First-principles data

crystal, space group, system, functional, remark, EA [eV], measured
CuC₃NH₄I, "P1̄, No. 2", "sheet, 1 ML", DFT-LDA, -, 3.74, -
In₂Ga₄Te₅Se, "Cm, No. 8", "sheet, 1 ML", HSE06+D3(BJ), doubtful, 3.36, -
SrTiF₆ (strontium hexafluorotitanate), "R3̄m, No. 166", "(112̄0) face, film thickness 10.7 Å", HSE06 hybrid DFT, -, 4.45, -
Ge₂Bi₂Se₅, "P3̄m1, No. 164", "sheet, 2-layer-thick film", rev-vdW-DF2, -, 5.05, -
C₃NH₅Br, -, "iodine substitutional on bromine in a sheet, 1-in-4 replacement", HSEsol, doubtful, 2.65, -
InAs (indium(III) arsenide), "P4₂/mnm, No. 136", "(001) face, film thickness 8.6 Å", mTASK, -, 3.56, InAs (phase not stated): electron affinity 4.9 eV (vacuum-cleaved surface)
ZrTi₂GeO₈, "Cmm2, No. 35", "(100) face, film thickness 9.7 Å", r2SCAN meta-GGA, -, 6.02, -
Mg₆SSe₅, "C2/m, No. 12", "(010) face, film thickness 11.5 Å", SCAN, -, 3.47, -
GaNbO₄ (gallium niobate), "P2/c, No. 13", "(001) face, film thickness 4.9 Å", r2SCAN+D3(BJ)-ATM, -, 4.25, -
Al₂BP₂As, "P3m1, No. 156", "(112̄0) face, film thickness 9.2 Å", TPSS, -, 4.53, -
KAuSe, "Cmcm, No. 63", "(010) face, film thickness 12.2 Å", optPBE-vdW, -, 2.72, -
SrZnO₂ (strontium zinc oxide), "Pnma, No. 62", "(010) face, film thickness 6.6 Å", HSE06 hybrid DFT, -, 2.70, -
CaLa₂HfO₆, "P2₁/c, No. 14", "(010) face, film thickness 6.0 Å", BEEF-vdW, -, 2.64, -
Sr₄O₃F₂, "C2/m, No. 12", "(010) face, film thickness 5.4 Å", DFT-LDA, -, 1.30, -
WMoSSe₃, "P2₁/m, No. 11", "sheet, 4-layer-thick film", DFT-LDA, -, 4.11, -
Pb2SeTe, I41/amd, "(100) surface, 12.6 Å film", r2SCAN meta-GGA, -, 3.44, -
Ba₄GeBr₄, "C2/m, No. 12", "(010) face, film thickness 9.5 Å", GGA-PBEsol, -, 1.99, -
CdHg3S2Te2, R3m, "(11-20) surface, 8.7 Å film", DFT-LDA, -, 4.55, -
MgHgS2, Pmc21, "(010) surface, 14.0 Å film", GGA-PBEsol, -, 4.81, -
PdTl₂Br₂Cl₄, "I4/mmm, No. 139", "(100) face, film thickness 10.4 Å", mTASK, -, 5.68, -
UNI, "P4/nmm, No. 129", "sheet, 2-layer-thick film", HSE06+D3(BJ), doubtful, 3.80, -
Pb₃O₄ (lead tetroxide), "Pbam, No. 55", "(100) face, film thickness 6.8 Å", r2SCAN meta-GGA, -, 4.37, -
HgAlSCl, "P3m1, No. 156", "(112̄0) face, film thickness 9.1 Å", r2SCAN meta-GGA, -, 3.46, -
TeSe₂, "R3̄m, No. 166", "sheet, 3-layer-thick film", HISS, -, 5.15, -